Calculated properties

revPBE+D3(BJ) predicts that the (10-10) facet of ZnMgSe₂ (space group R-3m, #166) (4.4 Å film) has an EA of 4.24 eV. HSE06@PBE predicts that the (010) facet of InBiS₃ (space group P2₁/m, #11) (7.7 Å film) has an EA of 3.60 eV. LDA gives a two-dimensional crystal of MoSeTe (space group R3m, #160) (2 layers) (remark: doubtful) an EA of 5.02 eV. PBEsol+D3(BJ) predicts that the (10-10) facet of Ca₂PbF₆ (space group P-3m1, #164) (13.7 Å film) has an EA of 1.62 eV. rev-vdW-DF2 gives a two-dimensional crystal of GeSb₂Se₂Te₂ (space group R3m, #160) (1 layer) (remark: doubtful) an EA of 4.28 eV. PBE gives the (11-20) facet of GaAlN₂ (space group P3m1, #156) (6.3 Å film) an EA of 3.53 eV. r2SCAN+rVV10 gives the (11-20) surface of InGaSb2 (space group P3m1) (9.1 Å film) an EA of 3.88 eV. PBEsol gives the (11-20) facet of ilmenite-type sodium bismuthate (5.6 Å film) an EA of 5.60 eV. PBEsol predicts that the (001) surface of MgSn2O5 (space group Cmcm) (15.3 Å film) has an EA of 5.50 eV. PBEsol predicts that the (10-10) surface of wurtzite AlAs (space group P63mc) (10.4 Å film) has an EA of 3.90 eV. In the lab, AlAs (F-43m) shows an electron affinity of 3.5 eV (approximate value). r2SCAN+D4 gives the (11-20) facet of wurtzite silicon carbide (9.2 Å film, hydrogen-capped) an EA of 2.01 eV. PBEsol predicts that the (010) surface of TaNbO5 (space group Cm) (5.8 Å film) has an EA of 3.77 eV.